Compound	System	Method	Remark	Desorption energy (E_des) of the etch product [eV]
α-AlF3(01-12) at its sixfold-coordinated site	reaction Al(OH)3* → Al vacancy + Al(OH)3(g) at a top Al atom (originally bonded to 6 F), periodic surface cell, 1.92 nm² in area	r2SCAN+rVV10	not checked against measurements; a state may be metastable	6.83